Calculated properties

| Crystal | Space group | Method | Result |
|---|---|---|---|
| tetragonal SrScPd2 | P4/mmm | DFT (r2SCAN) | mean Sr Bader volume 19.0 Å³; mean Sc Bader volume 11.1 Å³; mean Pd Bader volume 27.7 Å³ |
| tetragonal AuSn | I4/mmm | DFT (r2SCAN) | mean Au Bader volume 24.4 Å³; mean Sn Bader volume 22.6 Å³ |
| Y3PtO | Cmcm | DFT (r2SCAN) | mean Y Bader volume 17.1 Å³; mean Pt Bader volume 36.6 Å³; mean O Bader volume 14.4 Å³ |
| orthorhombic Y3Au4Ge4 | Immm | DFT (r2SCAN) | mean Y Bader volume 15.8 Å³; mean Au Bader volume 22.9 Å³; mean Ge Bader volume 20.5 Å³ |